amorphous phase of InGaZnO4 (3 K/ps quench), O atom (neighbours Ga at 1.87 Å (which has 5 O), Zn at 1.91 Å (4 O), In at 2.05 Å (5 O); 2.52 Å from the defect) at interstitial H (charge 0; as H on metal; nearest metals Zn at 1.8 Å, Ga at 2.7 Å, Zn at 2.8 Å, Ga at 3.1 Å and Ga at 3.2 Å) by r²SCAN (remark: a learned potential made the glass; this form is never the stable one in HSE06) → net s spin on the atom (in its PAW sphere) 0.003 electrons, net p spin on the atom (in its PAW sphere) 0.054 electrons